Simulation summary

Task: estimate the r²SCAN result for NaAlAsH (P6_3mc).
Answer: mean electron effective mass 0.34 m_e

Q: What does MACE-MPA-0 (machine-learned potential) give for BaSr2Ga3Sn3H3 (R3)?
A: The bulk modulus is 38 GPa.

Task: estimate the PET-MAD-S 1.6 (machine-learned potential) result for Nb2Mo2CN3 (P3m1).
Answer: bulk modulus 262 GPa

Task: estimate the HSE result for RbSrH2F (P4/mmm) (on the lattice of RbCaH2F).
Answer: calculated band gap 3.48 eV

Task: estimate the r²SCAN result for AgCdAlS3 (Cm) (remark: without LO-TO splitting).
Answer: highest zone-center phonon frequency 476 cm-1

Task: estimate the HSE result for niobium germanium carbide MAX phase (P6_3/mmc).
Answer: lowest optical phonon at the zone centre (negative if imaginary) 106.2 cm⁻¹

Q: What does HSE give for Mg2Cd3Se5 (I-4m2) (-0.5% biaxial strain in the (001) plane)?
A: The calculated band gap is 2.23 eV.

Q: What does CAM-B3LYP+SOC give for Al4PAsSb2 (R3m) (remark: without LO-TO splitting)?
A: The highest zone-center phonon frequency is 439 cm-1.

Task: estimate the GGA-PBEsol result for Ba2NiAuAs2 (P-6m2) (remark: without LO-TO splitting).
Answer: highest zone-center phonon frequency 204 cm-1

Task: estimate the HSE result for SrRuZn (P-6m2).
Answer: calculated band gap 0.00 eV

Q: What does GGA-PBEsol give for Cs2PbF6 (P-3m1)?
A: The mean electron effective mass is 0.97 m_e.

Task: estimate the GGA-PBEsol result for IrCoSi2 (Pmn2_1).
Answer: density of states within about 0.2 eV of the Fermi level 0.393 states/eV per atom, shear modulus (Hill average) 103.2 GPa, Young's modulus (Hill average) 268.1 GPa, Poisson's ratio (Hill average) 0.298, longitudinal speed of sound in a polycrystal 5.982 km/s and transverse speed of sound in a polycrystal 3.206 km/s

Task: estimate the AM05 result for YZrIr2Al (I-4m2).
Answer: density of states within about 0.2 eV of the Fermi level 0.733 states/eV per atom

Task: estimate the LDA (VWN) result for BiSbOS2 (Ima2).
Answer: calculated smallest direct gap 1.222 eV

Q: What does GGA-PBEsol give for BaPb2F6 (Immm) (at 2.5 GPa)?
A: The static dielectric constant is 19.1.

Task: estimate the HSE result for In4Al3NP6 (R3m).
Answer: volume 21.9 Å³/atom

Q: What does SG4 give for KTlI2 (R3m)?
A: The hole mass (harmonic mean over directions) is 1.257 m_e, the shear modulus (Hill average) is 5.37 GPa, the Young's modulus (Hill average) is 14.17 GPa, the elastic constant C11 is 16.98 GPa and the elastic constant C12 is 9.22 GPa.

Q: What does GFN1-xTB (tight binding) give for CoSi (Pnma) (-1.2% biaxial strain in the (001) plane) (remark: doubtful: it relaxed to a cell whose proportions differ from the given one's by over 8%)?
A: The lowest optical phonon at the zone centre (negative if imaginary) is 124.2 cm⁻¹.

Q: What does PET-OMat-S (machine-learned potential) give for Ca6SnSe2S6 (Fm-3m)?
A: The bulk modulus is 47 GPa.

As measured, unstrained HgTe (F-43m) has a density of 8.08 g/cm³ (single crystal, 298 K). As measured, unstrained HgTe (coloradoite, cubic, F-43m) has a = 6.46 Å.
Q: What does r²SCAN give for mercury telluride (HgTe) (F-43m) (+2% uniaxial strain along [111])?
A: The lattice constant a is 6.599 Å, the density is 7.589 g/cm³, the mean distance to the nearest neighbour is 2.855 Å, the shortest distance from Hg to its first shell of neighbours is 2.855 Å, the longest distance from Hg to its first shell of neighbours is 2.865 Å and the mean transverse strain is -0.560 %.

Task: estimate the GGA-PBEsol result for Ba2LuPO6 (Fm-3m).
Answer: mean electron effective mass 0.41 m_e

Task: estimate the HLE17 result for SrSnSb2O8 (C2/m).
Answer: mean electron effective mass 0.48 m_e

Task: estimate the GGA-PBEsol result for Zr2Rh2AsP (P-4m2).
Answer: static dielectric constant 22.3

Task: estimate the rVV10 result for Sn3S2Se4 (P3m1) (+1% uniaxial strain along [0001], other dimensions held).
Answer: energy relative to the unstrained cell 0.255 meV/atom and uniaxial stress, positive in tension 0.305 GPa